{"compound": "Ta2WVP4", "space_group": "P-6m2", "method": "r2SCAN meta-GGA", "calculated band gap [eV]": 0.00}
{"compound": "Cs2KIrH6", "space_group": "Fm-3m", "method": "MACE-MPA-0 (machine-learned potential)", "bulk modulus [GPa]": 26}
{"compound": "CGe2Si5", "space_group": "P3m1", "system": "+1.5% shear strain between [11-20] and [1-100]", "method": "r2SCAN meta-GGA", "lowest optical phonon at the zone centre (negative if imaginary) [cm⁻¹]": 77.38}
{"compound": "TiHfOS", "space_group": "P63mc", "method": "r2SCAN meta-GGA", "calculated band gap [eV]": 0.00}
{"compound": "TaCrC", "space_group": "P3m1", "system": "+1.5% biaxial strain in the (11-20) plane, other dimensions held", "method": "r2SCAN meta-GGA", "lowest optical phonon at the zone centre (negative if imaginary) [cm⁻¹]": 178.8}
{"compound": "TaZr", "space_group": "P4/nmm", "method": "HSE06 hybrid DFT", "bulk modulus [GPa]": 124}
{"compound": "Heusler AlCo2Nb", "system": "(001) plane strained biaxially by +1.6%", "method": "DFT (PBEsol)", "remark": "without LO-TO splitting", "highest zone-center phonon [cm⁻¹]": 330}
{"compound": "CaZn3", "space_group": "Pm-3m", "method": "HSE06 hybrid DFT", "calculated band gap [eV]": 0.00}
{"compound": "CuNiIr", "space_group": "P3m1", "system": "in the unit cell of CoNiCu", "method": "DFT-LDA", "calculated band gap [eV]": 0.00}
{"compound": "Al2Si2O7", "space_group": "C2/m", "method": "rigid-ion Morse (force field)", "remark": "doubtful: it relaxed to a cell whose proportions differ from the given one's by over 8%", "lowest optical phonon at the zone centre (negative if imaginary) [cm⁻¹]": -116.0}
{"compound": "CoAuCu", "space_group": "P3m1", "method": "r2SCAN meta-GGA", "volume [Å³ per atom]": 13.8}
{"compound": "AlScN2", "space_group": "I41/amd", "system": "(001) plane strained biaxially by +0.75%", "method": "DFT (PBEsol)", "energy relative to the unstrained cell [meV/atom]": 1.271, "mean in-plane stress, positive in tension [GPa]": 2.907}
{"compound": "Ga2MgSc3", "space_group": "P4/mmm", "method": "GAM", "density of states within about 0.2 eV of the Fermi level [states/eV per atom]": 0.637}
{"compound": "Al3AgTi2", "space_group": "Cmmm", "system": "(010) plane strained biaxially by +0.75%", "method": "HSE06 hybrid DFT", "volume [Å³ per atom]": 16.2}
{"compound": "Ni2LuMgP2", "space_group": "P-3m1", "method": "DFT (PBEsol)", "lowest optical phonon at the zone centre (negative if imaginary) [cm⁻¹]": 59.91, "resistivity from phonons at 300 K (in the basal plane) [μΩ cm]": 13.42, "resistivity from phonons at 300 K (along c) [μΩ cm]": 106.4, "electron-phonon coupling constant λ": 0.331, "electrons' mean free path at 300 K [nm]": 8.730}
{"compound": "K3Rb3TeS2Se3", "space_group": "R3", "system": "+1.5% uniaxial strain parallel to [1-100]", "method": "DFT (PBEsol)", "remark": "without LO-TO splitting", "highest zone-center phonon [cm⁻¹]": 357}